| formula | case | theory | remark | result |
|---|---|---|---|---|
| amorphous In-Ga-Zn oxide (In:Ga:Zn = 1:1:2) | O atom (bonded to 1 In and 3 Zn at 1.96 to 2.22 Å), defect-free, quenched sample 7 | r²SCAN with semicore states | such values missed their lab check; a learned potential made the glass | nuclear quadrupole coupling constant C_Q of ¹⁷O 2.52 MHz |
| bare (110) face of rutile TiO2 | reaction SiH3(NiPr2) → SiH3* + NiPr2* (dissociative adsorption), surface cell area 1.15 nm² | r²SCAN+rVV10 | sensitive to the slab's thickness | Bader net atomic charge on the reacting Ti atom, transition state 2.31 e; Bader net atomic charge on the reacting O atom, transition state -1.38 e; Bader net atomic charge on the reacting Si atom, transition state 2.89 e; Bader net atomic charge on the reacting N atom, transition state -1.25 e |
| amorphous indium gallium zinc oxide with an atomic ratio of In:Ga:Zn = 1:3:6 | Ga atom (bonded to 4 O; 3.30 Å from the defect) at interstitial H (charge -1; as a hydroxyl; nearest metals Ga at 2.5 Å, Zn at 2.7 Å, Ga at 2.8 Å, Zn at 2.9 Å and In at 2.9 Å) | r²SCAN | such values missed their lab check; a learned potential made the glass; metals trap two of the electrons, and in HSE06 such forms are almost never as stable as charge +1; includes a lasting rearrangement of the glass | NQCC C_Q for Ga-71 -15.9 MHz; asymmetry parameter η of the electric field gradient tensor 0.64 |
| bare NiAl(110) surface | ordered monolayer of the alcohol C18H38O (R-OH → RO* + ½ H2, R = octadecyl), Γ = 4.33 molecules nm⁻², 1/cell | rev-vdW-DF2 | this kind of calculation missed its lab check | coating thickness t (highest atom of the surface before coating to highest atom of the monolayer, H ignored) 18.7 Å |
| adsorbate-free GaAs(111)A in its (2×2) phase | reaction H2O(g) → OH* + H* (dissociative adsorption; OH goes to the Ga atom and H to the As atom) at two bonded surface atoms (bare Ga and bare As), surface cell area 1.66 nm² | ωB97M-V//r²SCAN+rVV10 | r2SCAN+rVV10 missed its lab check on barriers | surface reaction barrier from the adsorbed reactant, E_act 1.45 eV; TS energy vs. separated reactants 0.94 eV; reverse barrier height E_b,rev 1.13 eV |
| sapphire (aluminum oxide) | As dopant on an Al site, overall spin moment 0 μB when the defect charge is 0, 1 μB when it is -1 | HISS | such barriers missed their lab check, and real ones can be far lower | classical electron-capture energy barrier from the crossing of the configuration-coordinate curves, initial charge 0 0.00 eV; Marcus barrier for conduction-band electron capture by the 0 charge state 0.01 eV |
| dissociation of adsorbed MoOCl4 into adsorbed MoOCl3 and Cl on the H-covered, Si-terminated Mo3Si(110) surface (14.8 H nm⁻²) | 1.35 nm² surface supercell | optB88-vdW//rev-vdW-DF2 | the same calculation in rev-vdW-DF2 missed its lab check on clean surfaces' barriers; the saddle has no imaginary mode on a rigid slab; the layer rearranges into a higher form than its reference, and a lower one may exist; any barrier to entering the layer is left out | transition-state energy relative to the gas-phase reactant -2.68 eV |
| amorphous In-Ga mixed oxide with a molar In-to-Ga ratio of 1:5 | O atom (bonded to 2 In and 1 Ga; 2.76 Å from the defect) at an O vacancy holding one H (charge -1; as H on metal; the missing O was bonded to 3 Ga; nearest metals Ga at 1.7 Å, Ga at 1.8 Å, Ga at 2.2 Å, In at 3.2 Å and Ga at 3.4 Å) | HSE06 on r²SCAN geometries | such values missed their lab check; a learned potential made the glass; metals trap two of the electrons, and in HSE06 such forms are almost never as stable as charge +1 | nuclear quadrupole coupling constant C_Q of ¹⁷O 5.33 MHz |